Calculated properties

formula, space group, case, theory, result
silicon diselenide(110) surface, I-42d, 10.6 Å thick layer, WC, ionization energy 6.11 eV
ordered Sn0.5Ge0.5Sb(11-20) surface, R3m, 9.7 Å thick layer, DFT (PBE), calculated energy gap 0.00 eV